First-principles data

## TiSi₂ (titanium disilicide) [Fddd], one F atom captured by the Si monovacancy
r2SCAN+rVV10 on rescaled r2SCAN geometries results
remark: not checked against measurements
log₁₀(N_vac/N_host) for a trapped F fraction of 0.5 at T = 100 °C: -42.1
log₁₀(N_vac/N_host) for a trapped F fraction of 0.5 at T = 400 °C: -23.5
log₁₀(N_vac/N_host) for a trapped F fraction of 0.5 at T = 800 °C: -14.9

## W (wolfram) [Pm3̄n], bound vacancy–fluorine pair, minimum-energy site among the crystallographically distinct W positions
RPBE on rescaled r2SCAN geometries results
remark: not checked against measurements
log₁₀(N_vac/N_host) for a trapped F fraction of 0.5 at T = 100 °C: -45.8
log₁₀(N_vac/N_host) for a trapped F fraction of 0.5 at T = 400 °C: -25.6
log₁₀(N_vac/N_host) for a trapped F fraction of 0.5 at T = 800 °C: -16.2

## Ru₂Al₃ [I4/mmm], one F atom captured by the Al monovacancy, minimum-energy site among the crystallographically distinct Al positions
r2SCAN results
remark: not checked against measurements
log₁₀(N_vac/N_host) for a trapped F fraction of 0.5 at T = 100 °C: -24.0
log₁₀(N_vac/N_host) for a trapped F fraction of 0.5 at T = 400 °C: -13.6
log₁₀(N_vac/N_host) for a trapped F fraction of 0.5 at T = 800 °C: -8.7

## RhAl (rhodium aluminide) [Pm3̄m], one F atom captured by the Rh monovacancy
PBEsol on rescaled r2SCAN geometries results
remark: not checked against measurements
log₁₀(N_vac/N_host) for a trapped F fraction of 0.5 at T = 100 °C: -41.4
log₁₀(N_vac/N_host) for a trapped F fraction of 0.5 at T = 400 °C: -23.6
log₁₀(N_vac/N_host) for a trapped F fraction of 0.5 at T = 800 °C: -15.3

## TiAl₃ (titanium trialuminide) [I4/mmm], one F atom captured by the Ti monovacancy
r2SCAN results
remark: not checked against measurements
log₁₀(N_vac/N_host) for a trapped F fraction of 0.5 at T = 100 °C: -23.0
log₁₀(N_vac/N_host) for a trapped F fraction of 0.5 at T = 400 °C: -13.3
log₁₀(N_vac/N_host) for a trapped F fraction of 0.5 at T = 800 °C: -8.8

## Ti (titanium) [P6₃/mmc], bound vacancy–fluorine pair
PBEsol on rescaled r2SCAN geometries results
remark: not checked against measurements
log₁₀(N_vac/N_host) for a trapped F fraction of 0.5 at T = 100 °C: -9.4
log₁₀(N_vac/N_host) for a trapped F fraction of 0.5 at T = 400 °C: -5.6
log₁₀(N_vac/N_host) for a trapped F fraction of 0.5 at T = 800 °C: -3.8

## RuAl (ruthenium monoaluminide) [Pm3̄m], one F atom captured by the Al monovacancy
r2SCAN results
remark: not checked against measurements; the lone vacancy reconstructs, with one Ru atom moved from its own site to a site of Al
log₁₀(N_vac/N_host) for a trapped F fraction of 0.5 at T = 100 °C: -42.2
log₁₀(N_vac/N_host) for a trapped F fraction of 0.5 at T = 400 °C: -23.5
log₁₀(N_vac/N_host) for a trapped F fraction of 0.5 at T = 800 °C: -14.9